| Formula | Symmetry | Method | Result |
|---|---|---|---|
| CsGdNiO3 | Cmcm | r2SCAN+U | electron DOS mass mde 7.0 m0; effective density of states for electrons at room temperature 4.6e+20 per cm³; energy distance to the next-lowest conduction band with the same spin orientation 0.00 eV; hole effective mass 5.7 m0; DOS effective mass m*_DOS (holes) 8.4 m0; effective density of states in the valence band at room temperature 6.1e+20 per cm³ |
| U3SrCs2Se8 | R3m | r2SCAN+rVV10 | electron DOS mass mde 5.1 m0; effective density of states for electrons at room temperature 2.9e+20 per cm³; energy distance to the next-lowest conduction band with the same spin orientation 0.04 eV; energy offset to the CBM of the other spin channel 1.12 eV; hole effective mass 9.7 m0; DOS effective mass m*_DOS (holes) 6.7 m0 |
| CuTbPbSe3 | Pnma | r2SCAN | electron DOS mass mde 2.6 m0; effective density of states for electrons at room temperature 1e+20 per cm³; energy separation to the next conduction band 0.00 eV; hole effective mass 1.0 m0; DOS effective mass m*_DOS (holes) 1.2 m0; effective density of states in the valence band at room temperature 3.4e+19 per cm³ |
| TaBiCaO6 | P-31c | r2SCAN | electron DOS mass mde 1.2 m0; effective density of states for electrons at room temperature 3.2e+19 per cm³; energy separation to the next conduction band 0.00 eV; hole effective mass 5.0 m0; DOS effective mass m*_DOS (holes) 11 m0; effective density of states in the valence band at room temperature 8.5e+20 per cm³ |
| CdK2RbH5 | I4/mcm | r2SCAN | electron DOS mass mde 1.6 m0; effective density of states for electrons at room temperature 5.1e+19 per cm³; energy separation to the next conduction band 0.01 eV; hole effective mass 2.3 m0; DOS effective mass m*_DOS (holes) 2.4 m0; effective density of states in the valence band at room temperature 9.1e+19 per cm³ |
| AcTl5Se4 | C2/m | r2SCAN+rVV10 | electron DOS mass mde 1.0 m0; effective density of states for electrons at room temperature 2.6e+19 per cm³; energy separation to the next conduction band 0.93 eV; hole effective mass 0.41 m0; DOS effective mass m*_DOS (holes) 0.68 m0; effective density of states in the valence band at room temperature 1.4e+19 per cm³ |
| ZnV3P4O14 | P21/c | r2SCAN+U | electron DOS mass mde 0.70 m0; effective density of states for electrons at room temperature 1.5e+19 per cm³; energy distance to the next-lowest conduction band with the same spin orientation 0.33 eV; DOS effective mass m*_DOS (holes) 15 m0; effective density of states in the valence band at room temperature 1.4e+21 per cm³; ΔE to next VB (same spin) 0.00 eV |
| Mg2CaSrCl8 | P2/m | r2SCAN+rVV10 | electron DOS mass mde 0.59 m0; effective density of states for electrons at room temperature 1.1e+19 per cm³; energy separation to the next conduction band 0.98 eV; hole effective mass 4.2 m0; DOS effective mass m*_DOS (holes) 4.6 m0; effective density of states in the valence band at room temperature 2.5e+20 per cm³ |
| Sr3Ba3As2P4 | P-62m | r2SCAN+rVV10 | electron DOS mass mde 1.1 m0; effective density of states for electrons at room temperature 3e+19 per cm³; energy separation to the next conduction band 0.06 eV; hole effective mass 0.85 m0; DOS effective mass m*_DOS (holes) 1.3 m0; effective density of states in the valence band at room temperature 3.9e+19 per cm³ |
| FeAcO3 | Pm-3m | r2SCAN+U | electron DOS mass mde 15 m0; effective density of states for electrons at room temperature 1.5e+21 per cm³; energy distance to the next-lowest conduction band with the same spin orientation 0.00 eV; hole effective mass 0.84 m0; DOS effective mass m*_DOS (holes) 8.2 m0; effective density of states in the valence band at room temperature 5.9e+20 per cm³ |
| AuCuRbBr6 | P1 | r2SCAN+rVV10 | electron DOS mass mde 6.5 m0; effective density of states for electrons at room temperature 4.2e+20 per cm³; energy distance to the next-lowest conduction band with the same spin orientation 0.30 eV; energy offset to the CBM of the other spin channel 0.34 eV; hole effective mass 5.2 m0; DOS effective mass m*_DOS (holes) 4.4 m0 |
| LiSrBS3 | Pnma | r2SCAN | electron DOS mass mde 1.2 m0; effective density of states for electrons at room temperature 3.1e+19 per cm³; energy separation to the next conduction band 0.25 eV; hole effective mass 1.7 m0; DOS effective mass m*_DOS (holes) 3.7 m0; effective density of states in the valence band at room temperature 1.8e+20 per cm³ |